First-principles data

Within r²SCAN+rVV10, monoclinic BaPbI4 (space group C2/m) is found to have an electron mass (along b) of 0.23 m_e, an electron mass (at 17° from the normal to the ab plane) of 0.81 m_e and an electron mass (at 17° from a) of 2.4 m_e.

triclinic C12H12ClFN2O3 (space group P-1) was studied in r²SCAN+rVV10, where its electron mass (at 18° from [110]) equals 4.1 m_e and its electron mass (at 22° from [1−10]) equals 20 m_e.